DFT results

Within r²SCANh, Ga<sub>3</sub>Al<sub>2</sub>B<sub>10</sub>P<sub>15</sub> (space group P1, No. 1) (far configuration) (remark: doubtful: it includes the strain energy of another functional's geometry) is found to have a defect–defect interaction energy (negative if attractive) of -0.051 eV.
Within r²SCAN, φ-AgIn<sub>2</sub> (100) (6.8 Å thick film) is found to have an average nearest-neighbor distance ⟨d<sub>NN</sub>⟩ of 2.892 Å, a slab thickness d between the centres of the outermost atoms of 5.574 Å and a closest atom–atom distance of 2.829 Å.
Mo2WPt6CuNi2 (space group Cmmm) was studied in r²SCAN, where its volume equals 14.2 Å³ per atom.
Within HSE06, a rhenium atom occupying a lead lattice site (RePb) in orthorhombic plumbous oxide (on 1 of 16 sublattice sites) is found to have a calculated HOMO-LUMO gap of 0.351 eV, a net magnetic moment of the simulation cell (spin only) of 1 μ_B and a highest spin magnetic moment among all atomic sites of 0.073 μ_B.
A neutral vacancy on the calcium sublattice (VCa) (site 1 of 2) in Ca<sub>2</sub>ZrSnN<sub>4</sub> (space group P2/m, No. 10) (32-atom supercell) was studied in r²SCAN, where its average outward movement of the atoms coordinating the defect site equals 0.121 Å and its greatest distance moved by any host atom equals 0.126 Å.
Within r²SCAN, HgZn<sub>4</sub>Te<sub>5</sub> (space group I-4m2, No. 119) is found to have a length of lattice vector a of 4.376 Å and a lattice parameter c of 31.18 Å.
Within vdW-DF2, a bromine atom occupying a sulfur lattice site (BrS) in Sc<sub>4</sub>NS (space group C2/m, No. 12) (on 1 of 6 sublattice sites) is found to have an electronic DOS in a window of about ±0.4 eV centered on the Fermi energy of 0.744 states/eV per atom.
A neutral vacancy on the magnesium sublattice (VMg) (site 5 of 5) in Mg<sub>14</sub>AgIn (space group P4/mmm, No. 123) (32-atom supercell) was studied in r²SCAN, where its electronic DOS in a window of about ±0.4 eV centered on the Fermi energy equals 0.410 states/eV per atom.
Within optPBE-vdW, BaSr<sub>2</sub>RhO<sub>5</sub> (space group Immm, No. 71) is found to have an electronic DOS in a window of about ±0.2 eV centered on the Fermi energy of 0.519 states/eV per atom and a highest spin magnetic moment among all atomic sites of 0.000 μ_B.
Within r²SCAN, a neutral Cu vacancy in Ba3RuCu2O9 (space group P-3m1) (30-atom cell) (remark: doubtful) is found to have an average outward movement of the atoms coordinating the defect site of 0.172 Å and a greatest distance moved by any host atom of 0.218 Å.
RuNi<sub>2</sub>Cu<sub>2</sub> (10-11) (space group R-3m, No. 166) (6.6 Å thick film) was studied in r²SCAN, where its average nearest-neighbor distance ⟨d<sub>NN</sub>⟩ equals 2.448 Å, its slab thickness d between the centres of the outermost atoms equals 5.920 Å and its closest atom–atom distance equals 2.422 Å.
GdCd<sub>3</sub> (10-10) (space group P6<sub>3</sub>/mmc, No. 194) (11.4 Å thick film) was studied in r²SCAN, where its calculated energy gap equals 0.00 eV.
The (100) surface of YPd2Si2 (space group I4/mmm) (12.3 Å film) was studied in r²SCAN, where its WF equals 4.36 eV.
An iridium atom occupying a zinc lattice site (IrZn) in stannite CZGeS (on 1 of 4 sublattice sites) was studied in vdW-DF3-opt2, where its ΔE<sub>sub</sub> equals 2.48 eV.
Within SevenNet-0 (machine-learned potential), Sr<sub>5</sub>Bi<sub>2</sub>O<sub>2</sub> (space group P4/mmm, No. 123) is found to have a volume of 29.7 Å³ per atom.
Within PBEsol, the (110) surface of TbHg (space group Pm-3m) (5.2 Å film) is found to have an average nearest-neighbor distance ⟨d<sub>NN</sub>⟩ of 3.097 Å, a slab thickness d between the centres of the outermost atoms of 2.686 Å and a closest atom–atom distance of 3.097 Å.